{"compound": "ScVTa2O8", "space_group": "P2", "method": "mBEEF", "largest single-site spin moment (m_max) [Bohr magnetons]": 1.903}
{"compound": "LaMoO4", "space_group": "I41/a", "method": "r2SCAN", "lattice parameter a [Å]": 5.411, "unit-cell parameter c [Å]": 11.64, "D_calc [g cm⁻³]": 5.822, "average nearest-neighbor distance [Å]": 1.949}
{"compound": "Pt3Ni3Cd2", "space_group": "Pmmm", "method": "r2SCAN", "D_calc [g cm⁻³]": 14.10, "average nearest-neighbor distance [Å]": 2.698, "lattice parameter a [Å]": 3.845, "lattice constant b [Å]": 3.941, "unit-cell parameter c [Å]": 7.662, "⟨dNN⟩ (Cd site, 12-fold coordination) [Å]": 2.739}
{"compound": "Mg2Hg2SeTe3", "space_group": "P3m1", "method": "MACE-MPA-0 (machine-learned potential)", "bulk modulus B [GPa]": 34}
{"compound": "Zr2VCu3", "space_group": "P4/mmm", "method": "r2SCAN+rVV10", "average volume per atom [Å³ per atom]": 15.4}
{"compound": "Au2AlInO4", "space_group": "R-3m", "method": "HISS", "calculated min. direct gap [eV]": 3.276}
{"compound": "niobium monophosphide", "space_group": "Pnma", "method": "PBEsol", "average volume per atom [Å³ per atom]": 14.8}
{"compound": "Cu2SiSe3", "space_group": "Cm", "system": "Cm order with 50% unlike pairs", "method": "v2-sregTM", "mean density of states in a window of roughly ±0.4 eV centred on EF [states/eV per atom]": 0.273}
{"compound": "MnNbO3", "space_group": "R-3", "method": "r2SCAN", "average volume per atom [Å³ per atom]": 11.6}
{"compound": "PtRh3Al", "space_group": "Imm2", "method": "PBEsol", "mean density of states in a window of roughly ±0.2 eV centred on EF [states/eV per atom]": 0.961, "Hill-averaged shear modulus GH [GPa]": 98.94, "Young's modulus (Voigt–Reuss–Hill average) [GPa]": 262.6, "polycrystalline Poisson's ratio ν (Hill average)": 0.327, "isotropic aggregate VP [km s⁻¹]": 5.497, "polycrystalline shear wave velocity [km s⁻¹]": 2.786}
{"compound": "C6H16ClN", "space_group": "P31c", "system": "pressurized to 1 GPa", "method": "CAM-B3LYP", "calculated min. direct gap [eV]": 10.75}
{"compound": "CuZnSi2O6", "space_group": "P3m1", "method": "r2SCAN", "average volume per atom [Å³ per atom]": 9.5}